Computed values

single W adatom on the Mo_0.75Ge_0.25 top layer of Mo(110)
functional: r2SCAN+rVV10
remark: the added element's arrangement is assumed
shortest distance to an Mo atom at the most stable adsorption site: 2.40 angstrom
had at the global-minimum site (zero at the clean surface's outermost atom): 1.34 angstrom
QTAIM (Bader) charge at the minimum-energy site: -0.14 e
abs(ms) of the adatom from Hirshfeld partitioning, lowest-energy adsorption site: 0.00 μ_B